According to PBEsol (partly with r2SCAN force constants) + T-matrix and Boltzmann transport, Re<sub>Ge</sub> in zinc-blende GeSi (space group F-43m) (ordered approximant, net defect charge -1 e, 1×10²⁶ defects/m³, e-ph scattering omitted) (remark: the same calculation in r2SCAN missed its lab check on dopants that give free carriers; the real, disordered material conducts heat much less well) has a relative decrease in lattice thermal conductivity κ<sub>L</sub> at 300 K of 60 % and a defect-induced thermal resistivity at 300 K of 14 m K/kW.
At the HSE06 (partly with r2SCAN force constants) + T-matrix and Boltzmann transport level, Cr<sub>Ga</sub> in wurtzite GaN (isotropic average, defect density 1e20 cm-3, +1 charge state, 2 unpaired spins, electron-phonon scattering not included) (remark: the same calculation in r2SCAN missed its lab check on dopants that give free carriers; the defect's scattering is probably a little low; leaves out scattering by the defect's spin or reorientation; the change in the bonds probably reaches beyond the atoms calculated; from a small supercell, whose images affect the defect strongly) shows a relative decrease in lattice thermal conductivity κ<sub>L</sub> at 300 K of 20 % and a defect-induced thermal resistivity at 300 K of 1.0 m K/kW.
According to PBEsol (partly with r2SCAN force constants) + T-matrix and Boltzmann transport, As<sub>Si</sub> in 3C-SiC (space group F-43m) (charge +1, defect conc. 1E20 cm-3, w/o free-carrier scattering) (remark: the same calculation in r2SCAN missed its lab check on dopants that give free carriers; the defect's scattering is probably a little low; may not be converged in the phonon mesh) has a relative decrease in lattice thermal conductivity κ<sub>L</sub> at 300 K of 49 % and a defect-induced thermal resistivity at 300 K of 2.0 m K/kW.
According to HSE06 (partly with r2SCAN force constants) + T-matrix and Boltzmann transport, a vacancy on B's site in BN (space group F-43m) (charge -3, no free-carrier scattering, 1e20 defects/cm³) (remark: the same calculation in r2SCAN missed its lab check on dopants that give free carriers; the defect's scattering is probably a little low; a lower structure may have been missed; this charge state may not be the stable one) has a relative decrease in lattice thermal conductivity κ<sub>L</sub> at 300 K of 46 % and a defect-induced thermal resistivity at 300 K of 0.95 m K/kW.
At the PBEsol (partly with r2SCAN force constants) + T-matrix and Boltzmann transport level, Be<sub>Al</sub> in zinc-blende AlAs (space group F-43m) (charge -1, defect conc. 1E20 cm-3, w/o free-carrier scattering) (remark: the same calculation in r2SCAN missed its lab check on dopants that give free carriers; the defect's scattering is probably a little low) shows a relative decrease in lattice thermal conductivity κ<sub>L</sub> at 300 K of 19 % and a defect-induced thermal resistivity at 300 K of 3.4 m K/kW.
At the PBEsol (partly with r2SCAN force constants) + T-matrix and Boltzmann transport level, O<sub>Ge</sub> in diamond-cubic Ge (space group Fd-3m) (defect charge -1, 1 unpaired spin, O shifted off its lattice site, akin to an interstitial-vacancy complex, no phonon scattering by electrons or holes, 1E20 defects/cc) (remark: the same calculation in r2SCAN missed its lab check on dopants that give free carriers; leaves out scattering by the defect's spin or reorientation; from a small supercell, whose images affect the defect strongly; the host's gap nearly or wholly closes in this functional; rough, as an atom is too loosely held to be harmonic; the force constants are rough; sensitive to a small gap between the defect's levels) shows a relative decrease in lattice thermal conductivity κ<sub>L</sub> at 300 K of 65 % and a defect-induced thermal resistivity at 300 K of 37 m K/kW.
At the HSE06 (partly with r2SCAN force constants) + T-matrix and Boltzmann transport level, Ag on C's site in C (space group Fd-3m) (neutral, 3 unpaired electrons, 1e20 defects/cm³) (remark: the same calculation in r2SCAN missed its lab check; leaves out scattering by the defect's spin or reorientation; from a small supercell, whose images affect the defect strongly) shows a relative decrease in lattice thermal conductivity κ<sub>L</sub> at 300 K of 79 % and a defect-induced thermal resistivity at 300 K of 1.4 m K/kW.
According to HSE06 (partly with r2SCAN force constants) + T-matrix and Boltzmann transport, Nb<sub>Al</sub> in corundum (Al<sub>2</sub>O<sub>3</sub>) (defects of charge +2 at 1×10²⁰ cm⁻³, no scattering by free electrons or holes, mean over crystal directions) (remark: the same calculation in r2SCAN missed its lab check on dopants that give free carriers; the defect's scattering is probably a little low; may not be converged in the phonon mesh) has a relative decrease in lattice thermal conductivity κ<sub>L</sub> at 300 K of 28 % and a defect-induced thermal resistivity at 300 K of 10 m K/kW.
According to PBEsol (partly with r2SCAN force constants) + T-matrix and Boltzmann transport, O<sub>As</sub> in zinc-blende BAs (q = -1, spin moment 2 μB, O relaxed off-site, defect density 1e20 cm⁻³, without phonon-carrier scattering) (remark: the same calculation in r2SCAN missed its lab check on dopants that give free carriers; leaves out scattering by the defect's spin or reorientation; from a small supercell, whose images affect the defect strongly) has a relative decrease in lattice thermal conductivity κ<sub>L</sub> at 300 K of 91 % and a defect-induced thermal resistivity at 300 K of 8.1 m K/kW.
At the r2SCAN + T-matrix and Boltzmann transport level, Li<sub>i</sub> in zinc-blende InP (charge +1, defect conc. 1E20 cm-3, w/o free-carrier scattering) (remark: this method missed its lab check on dopants that give free carriers; the defect's scattering is probably a little low) shows a relative decrease in lattice thermal conductivity κ<sub>L</sub> at 300 K of 34 % and a defect-induced thermal resistivity at 300 K of 7.9 m K/kW.
At the PBEsol (partly with r2SCAN force constants) + T-matrix and Boltzmann transport level, Si<sub>In</sub> in bixbyite In<sub>2</sub>O<sub>3</sub> (In site with S<sub>6</sub> symmetry, charge state +1, free-carrier scattering neglected, defect concentration 1 × 10²⁰ cm⁻³) (remark: the same calculation in r2SCAN missed its lab check on dopants that give free carriers; the defect's scattering is probably a little low) shows a relative decrease in lattice thermal conductivity κ<sub>L</sub> at 300 K of 8.1 % and a defect-induced thermal resistivity at 300 K of 6.9 m K/kW.
According to PBEsol (partly with r2SCAN force constants) + T-matrix and Boltzmann transport, Be<sub>Si</sub> in diamond cubic Si (space group Fd-3m) (charge -2, defect conc. 1E20 cm-3, w/o free-carrier scattering) (remark: the same calculation in r2SCAN missed its lab check on dopants that give free carriers) has a relative decrease in lattice thermal conductivity κ<sub>L</sub> at 300 K of 17 % and a defect-induced thermal resistivity at 300 K of 1.6 m K/kW.
According to r2SCAN + T-matrix and Boltzmann transport, P on Ga's site in zinc-blende GaSb (space group F-43m) (neutral, 1e20 defects/cm³) (remark: this method missed its lab check; rough, as its electronic state depends on the k-points) has a relative decrease in lattice thermal conductivity κ<sub>L</sub> at 300 K of 67 % and a defect-induced thermal resistivity at 300 K of 56 m K/kW.
At the PBEsol (partly with r2SCAN force constants) + T-matrix and Boltzmann transport level, Mg<sub>In</sub> in ZnInGaO<sub>4</sub> (space group R3m) (modeled as ordered, 1 x 10^20 defects per cm^3 of charge +1, ignoring phonon scattering by free carriers, mean over all directions) (remark: the same calculation in r2SCAN missed its lab check on dopants that give free carriers; the defect's scattering is probably a little low; the real, disordered material conducts heat much less well; probably a little high, from the phonon mesh) shows a relative decrease in lattice thermal conductivity κ<sub>L</sub> at 300 K of 26 % and a defect-induced thermal resistivity at 300 K of 15 m K/kW.
At the r2SCAN + T-matrix and Boltzmann transport level, H<sub>O</sub> in wurtzite BeO (space group P6<sub>3</sub>mc) (defects of charge +1 at 1×10²⁰ cm⁻³, no scattering by free electrons or holes, mean over crystal directions) (remark: this method missed its lab check on dopants that give free carriers; the defect's scattering is probably a little low) shows a relative decrease in lattice thermal conductivity κ<sub>L</sub> at 300 K of 46 % and a defect-induced thermal resistivity at 300 K of 2.4 m K/kW.
At the r2SCAN + T-matrix and Boltzmann transport level, Li<sub>Al</sub> in wurtzite AlN (space group P6<sub>3</sub>mc) (charge state 0, 2 unpaired spins, defect concentration 1e20 cm⁻³, isotropic average) (remark: this method missed its lab check; leaves out scattering by the defect's spin or reorientation; the change in the bonds probably reaches beyond the atoms calculated; rough, as its electronic state depends on the k-points) shows a relative decrease in lattice thermal conductivity κ<sub>L</sub> at 300 K of 59 % and a defect-induced thermal resistivity at 300 K of 4.3 m K/kW.
According to r2SCAN + T-matrix and Boltzmann transport, Be<sub>B</sub> in zinc-blende BP (space group F-43m) (charge -1, defect conc. 1E20 cm-3, w/o free-carrier scattering) (remark: this method missed its lab check on dopants that give free carriers) has a relative decrease in lattice thermal conductivity κ<sub>L</sub> at 300 K of 27 % and a defect-induced thermal resistivity at 300 K of 0.78 m K/kW.
According to HSE06 (partly with r2SCAN force constants) + T-matrix and Boltzmann transport, Ge<sub>Ga</sub> in zinc-blende GaP (charge +1, defect conc. 1E20 cm-3, w/o free-carrier scattering) (remark: the same calculation in r2SCAN missed its lab check on dopants that give free carriers; the defect's scattering is probably a little low) has a relative decrease in lattice thermal conductivity κ<sub>L</sub> at 300 K of 8.3 % and a defect-induced thermal resistivity at 300 K of 0.79 m K/kW.
At the HSE06 (partly with r2SCAN force constants) + T-matrix and Boltzmann transport level, N<sub>P</sub> in zinc-blende AlP (space group F-43m) (electrically neutral, 1x10^20 defects/cc) (remark: the same calculation in r2SCAN missed its lab check) shows a relative decrease in lattice thermal conductivity κ<sub>L</sub> at 300 K of 31 % and a defect-induced thermal resistivity at 300 K of 4.3 m K/kW.
At the r2SCAN + T-matrix and Boltzmann transport level, Ga<sub>Sn</sub> in rutile SnO<sub>2</sub> (space group P4<sub>2</sub>/mnm) (defects of charge -1 at 1×10²⁰ cm⁻³, no scattering by free electrons or holes, mean over crystal directions) (remark: this method missed its lab check on dopants that give free carriers; the defect's scattering is probably a little low) shows a relative decrease in lattice thermal conductivity κ<sub>L</sub> at 300 K of 8.2 % and a defect-induced thermal resistivity at 300 K of 1.9 m K/kW.
At the r2SCAN + T-matrix and Boltzmann transport level, Se on N's site in beta-Si3N4 (space group P63/m) (2c (on the threefold axis) N site, charge +1, no free-carrier scattering, 1e20 defects/cm³, averaged over directions) (remark: this method missed its lab check on dopants that give free carriers; the defect's scattering is probably a little low; this method makes the pure crystal's conductivity far too high; a defect's relative effect may be much too large) shows a relative decrease in lattice thermal conductivity κ<sub>L</sub> at 300 K of 58 %.
According to HSE06 (partly with r2SCAN force constants) + T-matrix and Boltzmann transport, oxygen vacancies in monoclinic Ga<sub>2</sub>O<sub>3</sub> (fourfold-coordinated O site, neutral, defect concentration 1×10²⁰ cm⁻³, directionally averaged) (remark: the same calculation in r2SCAN missed its lab check; probably a little high, from the phonon mesh; a lower structure may have been missed; this charge state may not be the stable one) has a relative decrease in lattice thermal conductivity κ<sub>L</sub> at 300 K of 16 % and a defect-induced thermal resistivity at 300 K of 12 m K/kW.
According to HSE06 (partly with r2SCAN force constants) + T-matrix and Boltzmann transport, Si<sub>As</sub> in zinc-blende InAs (charge -1, defect conc. 1E20 cm-3, w/o free-carrier scattering) (remark: the same calculation in r2SCAN missed its lab check on dopants that give free carriers; the defect's scattering is probably a little low) has a relative decrease in lattice thermal conductivity κ<sub>L</sub> at 300 K of 14 % and a defect-induced thermal resistivity at 300 K of 5.8 m K/kW.